First-principles data

According to optB88-vdW//rev-vdW-DF2, Ir(C2H4)2Cp adsorbed on Ir(111) precovered with 1.2 (Cp) per nm² (supercell area of 1.61 nm²) (remark: the same calculation in rev-vdW-DF2 missed its lab check on clean surfaces; it binds differently on the clean surface) has an adsorption energy penalty vs. the clean surface (positive = weaker binding) of 0.08 eV.
According to r²SCAN, a near-interface Si dangling bond backed by three C, Al2O3 on 4H-SiC(0001) (0.9 Å into the 4H-SiC from interface 1, the Si face, (0001), of 4H-SiC against Al2O3, total charge 0, reaction: Si-H + H′2 → Si-H′ + HH′) (remark: one path at one site in one model; only H's modes are counted; the same calculation in HSE06 missed its lab check) has a zero-point vibrational energy (ZPVE) correction to the forward barrier height, with H of -0.095 eV, a change in forward barrier height due to zero-point energy, deuterated of -0.067 eV, a zero-point vibrational energy correction to the reverse activation barrier, ordinary hydrogen (¹H) of -0.104 eV, a zero-point vibrational energy correction to the reverse activation barrier, deuterium isotope of -0.074 eV, a zero-point energy contribution to ΔE of reaction, with hydrogen of 0.009 eV and a reaction-energy shift from zero-point motion for ²H of 0.006 eV.
According to optB88-vdW on rev-vdW-DF2 geometries, an ordered monolayer of the phosphonic acid C12H27O3P (R-PO(OH)2 → RPO3H* + ½ H2, R = dodecyl) on clean Pt(111) (molecules packed at 4.28 per nm², 2 to a cell) (remark: not checked against measurements; noisy by about 0.05 eV) has a WF of the uncoated surface of 6.00 eV.
At the r2SCAN+rVV10 level, a shorted capacitor of wurtzite Ga0.67Sc0.33N (0001) between N-ended HfN(111) electrodes (8 cation planes thick, ordered alloy with zigzag chains of the rarer cation, rock-salt HfN strained to fit the film, abrupt single-domain model, planes counted from the interface that the polarization points away from) (remark: not checked against measurements; an electrode reconstructed) shows a DOS at the Fermi level in cation layer 7 of 0.00080 per eV per cation and a DOS at the Fermi level in cation layer 8 of 0.0040 per eV per cation.
According to HSE06 ΔSCF, an O atom (bonded to 1 H at 0.98 Å and 3 In at 2.19 to 2.28 Å; bonded to the added H; 3.1 Å into the amorphous In2O3 from the interface) at an In vacancy with added 3 H (charge +6; 3.0 Å into the amorphous In2O3 from the interface) in a stack of amorphous HfO2 on an amorphous In2O3 substrate (remark: atoms' shifts narrowly missed their lab check; one small model of the interface; includes a wider rearrangement of the stack; an unsure alignment) has a ΔE_B(O 1s) referenced to the average line position inside the a-In2O3 layer without the defect of 2.51 eV.
At the PBEsol on r2SCAN geometries level, the recoil ejection of H from the surface of Ge(100)-(2×1), with one OH and one H on each dimer, and every OH on the same side of the row (kick along the outward normal to the H atom, which has 1 H-O bond to the surface and is outermost, 1.28 nm² cell at 0 K) (remark: the same calculation in r2SCAN missed its lab check on differences between elements' cohesive energies) shows an energy cost of removing a neutral hydrogen atom with all atomic positions fixed of 4.72 eV.
According to r2SCAN+rVV10//rev-vdW-DF2, the reaction Cu(iPr-amd)* → Cu(CH3CH(CH2)NC(CH3)NCH(CH3)CH3)* + H* on Al-terminated θ-CuAl2(001) precovered with 5.5 C2H5 per nm² (1.83 nm² cell, iPr-amd: N,N'-diisopropylacetamidinate) (remark: the same calculation in rev-vdW-DF2 missed its lab check on clean surfaces' barriers; the surface itself rearranges; the layer rearranges into a higher form than its reference, and a lower one may exist) has a saddle-point energy with respect to the gaseous reactant of -0.99 eV and a TS energy shift, covered minus clean surface, gas-referenced of 2.21 eV.
According to r²SCAN, S-substituted Si site at the tetragonal MoSi2(110)–bcc Ta(110) coincidence-lattice interface (one solute per 1.06 nm² of interface, lattice-matched at 3:7 surface cells with a 24.7° twist, mismatch strain of 1.4% and -3.1% taken up by Ta) (remark: not checked against measurements; an idealized interface, with no sites tried inside the Ta; the conductor would break within itself first) has a free-surface segregation energy from a substitutional site in bulk MoSi2, solute on the Ta fracture surface (negative if bound) of -4.23 eV.
According to r2SCAN on r2SCAN+rVV10 geometries, a surface Zr atom (bonded to 6 O, and to As of the adsorbate; 1.1 Å below the adsorbate-free surface's top heavy atom) beside intact adsorbed AsH3 on clean m-ZrO2(-111) (surface coverage 0.75 nm⁻²) has a Bader charge on Zr in the ground state of 2.61 e and a QTAIM charge of Zr in the presence of the core hole, including the hole's charge of 2.63 e.
According to RPBE on r2SCAN geometries, Ag migration by the interstitial mechanism in Ni2Si in Pnma (axes b < a < c) (remark: not checked against measurements; the whole cell distorts, so it may depend on the cell's size) has an energy barrier for migration parallel to [010] of 1.30 eV, a migration energy in the (100) plane of 1.55 eV, a migration barrier in all three dimensions of 1.60 eV and a solution energy at the highest saddle point, relative to bulk Ag of 5.57 eV.
At the r2SCAN+rVV10//rev-vdW-DF2 level, WOCl4* dissociation to WOCl3* + Cl* over Si-precovered, Si-terminated tetragonal WSi2(112) (14.5 adatoms/nm²) (supercell area of 1.24 nm²) (remark: this method puts whole depositions too far uphill; the surface itself rearranges; the layer rearranges into a lower form than its reference; the search may have missed a lower arrangement of the layer) shows a surface reaction energy ΔE, each adsorbate in its own cell of -1.23 eV.
At the HSE06-D3(BJ)//r2SCAN+rVV10 level, the etch step CCl4(g) → CCl3 (near the surface, with no covalent bond to it) + Cl (on 1 Ti), with the surface's Ti-O and Ti-O parted, where the CCl3 is held as a cation (CCl4 breaking its C-Cl bond) on bare anatase TiO2(001) (1.28 nm² supercell) (remark: not checked against measurements; the saddle may be that of another motion; the surface is metastable, as it has a lower form) shows an activation energy from the adsorbed state of 0.84 eV, an energy of the transition state relative to the isolated reactants of 0.15 eV, an activation barrier in the reverse direction of 0.30 eV and a largest cumulative energy rise between any state and a later one on the reaction pathway of 0.84 eV.
At the HSE06 level, a vacant O site with H and F introduced, near the interface of amorphous HfO2 on amorphous InGaZnO4 (within non-crystalline HfO2, 0.0 Å from interface no. 1) (remark: one site in one model; includes a wider rearrangement of the stack; not checked against measurements) shows an E_b relative to isolated H and F atoms (positive if bound), charge state q = 0 before and after binding of 6.14 eV.
According to HSE06, a N–Nb defect pair (N_{i}–Nb_{Hf}) in baddeleyite-type hafnium dioxide (ground-state configuration in each charge state) (remark: not checked against measurements) has a change in charged-state formation energy at E_F = VBM, q = +2, hydrostatic ΔV/V = -1.5% of -4 meV, a change in charged-state formation energy at E_F = VBM, q = +2, hydrostatic ΔV/V = +1.5% of -23 meV, a change in defect formation energy at -2% biaxial strain in the (001) plane for charge state +2, with the Fermi level at the VBM of -4 meV, a change in defect formation energy at +2% biaxial strain in the (001) plane for charge state +2, with the Fermi level at the VBM of -73 meV, a change in defect formation energy at -1% strain under uniaxial stress along [100], charge state +2, Fermi level at the VBM of -60 meV and a change in defect formation energy at +1% strain under uniaxial stress along [100], charge state +2, Fermi level at the VBM of 56 meV.
According to r²SCAN, an O atom (bonded to 3 Ga and 1 Zn; 2.54 Å from the defect) at an O vacancy (charge +2; the missing O was bonded to 2 Ga and 2 Zn; nearest metals Ga at 2.2 Å, Ga at 2.4 Å, Zn at 2.5 Å, Zn at 2.8 Å and Ga at 3.4 Å) in amorphous Ga-Zn oxide (Ga:Zn = 5:1) (remark: not checked against measurements; a learned potential made the glass; without the cell's charged background, about 0.2 eV higher per unit of positive charge; with the core hole its sign may differ) has an initial-state chemical shift of the O 1s binding energy from its mean in the defect-free film of 0.85 eV and an initial-state ΔBE(O 1s) vs. the same atom without the defect of 0.40 eV.
According to HSE06-D3(BJ)//r2SCAN+rVV10, the reaction Br* + H* → HBr(g) (recombinative desorption) at two top atoms that face each other across a trough (Ge-Br and Sn-H) on hydrogen-passivated germanium (110) surface outside the reaction site (1.36 nm² supercell) (remark: not checked against measurements) has an energy change of reaction, final state = separated products of 2.34 eV, a reaction energy with products still adsorbed of 2.06 eV and a desorption energy of the volatile product of 0.28 eV.